Calculated properties

Compound	Symmetry	Theory	Remark	Formation energy from the elements [eV/atom]	experiment
trigonal Zn₅HgSe₆	P3m1	LDA	-	-0.58	-
CaCu2Ge2	I4/mmm	PET-OMat-S (machine-learned potential)	-	-0.37	-
rhombohedral LiSbS₂	R3̄m	GGA-PBEsol	-	-0.70	-
orthorhombic Mo₂WN₃	Cmc2₁	r²SCAN	-	-0.41	-
orthorhombic TaNbV	Imma	PET-OMat-S (machine-learned potential)	-	0.03	-
trigonal Cd₄SSe₂Te	P3m1	PET-OMat-S (machine-learned potential)	-	-0.57	-
tetragonal Cu₃MnSb₂	P4mm	MACE-MPA-0 (machine-learned potential)	-	0.05	-
monoclinic BaY₂Cr₂O₇	C2/m	PBE+U	-	-3.18	-
HfC	P3m1	rev-vdW-DF2	-	0.32	HfC (B1, Fm-3m): formation enthalpy = -230.3 kJ/mol, or -1.193 eV/atom (298 K)
orthorhombic VTaSi₄	Amm2	GGA-PBE	-	-0.26	-
orthorhombic Sc₃CoC₄	Immm	GGA-PBEsol	doubtful: it includes the strain energy of another functional's geometry	-0.53	-
hexagonal PdIrSi	P6̄2m	GGA-PBEsol	-	-0.57	-
Ge3C	P3m1	GGA-PBEsol	-	0.54	-
rock-salt ZrO	Fm3̄m	GGA-PBEsol	-	-2.47	-
SrCaNb2O6	P4/mmm	GGA-PBE	-	-2.81	-
monoclinic ordered Ta₀.₂Nb₀.₈C	C2/m	PET-OMat-S (machine-learned potential)	-	-0.55	-
orthorhombic Cd₂ZnO₃	Imm2	revPBE+D3(BJ)	doubtful: it includes the strain energy of another functional's geometry	-1.05	-
orthorhombic VNiGeSi	Pmn2₁	PET-OMat-S (machine-learned potential)	-	-0.17	-
tetragonal NbP	I4₁md	vdW-DF2	doubtful: it includes the strain energy of another functional's geometry	-0.76	-
trigonal GeBi₃SbTe₇	P3m1	r2SCAN+rVV10	doubtful: it includes the strain energy of another functional's geometry	-0.20	-
rhombohedral ordered Ge₀.₅Si₀.₅C	R3m	GGA-PBE	-	0.29	-
orthorhombic Fe₂Co₃Ni₃	Pmc2₁	LDA	doubtful: it includes the strain energy of another functional's geometry	-0.02	-
monoclinic ordered CdS₀.₅Te₀.₅	C2/m	PET-OMat-S (machine-learned potential)	-	-0.37	-
orthorhombic Hf₂MoWSi₈	C222	MACE-MPA-0 (machine-learned potential)	-	-0.36	-